According to r2SCAN on r2SCAN+rVV10 geometries, a surface Si atom (bonded to 3 N, and to C of the adsorbate; 0.2 Å below the adsorbate-free surface's top heavy atom; one of 3 alike) beside reacted SiMe4 (split into C4H9Si (on Si) and 3 × H (on N)) on pristine (0001) facet of β-phase Si<sub>3</sub>N<sub>4</sub> (adsorbate coverage of 0.67 per nm²) (remark: the surface is metastable, as it has a lower form; other products may be lower) has a ground-state q<sub>Bader</sub>(Si) of 2.99 e and a q<sub>Bader</sub>(Si) with the core hole (hole charge included) of 2.64 e.